First-principles data

At the DFT (r2SCAN) level, Ni$_2$CoGe$_2$ (space group P2$_1$2$_1$2$_1$) shows a magnetic moment per atom of 0.00 μ_B/atom.

According to r²SCAN+rVV10, InNi$_3$P$_5$ (space group P2/m) has a magnetic moment per atom of 0.00 μ_B/atom.

According to DFT (r2SCAN), AlSrO$_2$F (space group Cc) has a magnetic moment per atom of 0.00 μ_B/atom.

At the DFT (r2SCAN) level, MoRuAu$_2$O$_6$ (space group P3) (remark: the magnetic order is undecided) shows a magnetic moment per atom of 0.08 μ_B/atom.